| Formula | Case | Functional | Remark | E_rem, lowest value among the sites found, any ligands sourced from the surface [eV] |
|---|---|---|---|---|
| H-terminated Ge(100)-(2×1), one H per dimer atom, with 1.6 HCl per nm² adsorbed | removal of one surface atom as GeH2(g), 1.28 nm² supercell | HSE06//r2SCAN+rVV10 | not checked against measurements; a rebuilt layer, which a real surface needn't reach; an upper bound | 3.69 |